With N12-SX, we obtain for the (10-10) MgZnSSe surface in P6_3mc (6.9-Å-thick slab) an ionization energy of 6.48 eV.
Calculations on the (11-20) surface of HfTaSi2C4 in P3m1 (6.5 Å film) with rMS-RPBEl yield an ionization energy of 3.68 eV.